Rb2TlZn2F7 (I4/mmm) by r²SCAN → electron mass m* in the basal (ab) plane 0.59 m0, effective mass of electrons along the crystallographic c axis 0.63 m0
orthorhombic La2CoPtGe4 (Amm2, #38) by r²SCAN → theoretical E_gap 0.00 eV
triclinic C16H32Co3N6O16S2 (P-1, #2) by r2SCAN+rVV10 → volume 8.3 Å³ per atom
Na2LiCaCl5 (Cmc21) by r2SCAN+rVV10 → hull distance 49 meV/atom, atomization energy per atom 3.72 eV atom⁻¹, D_calc 2.16 g/cc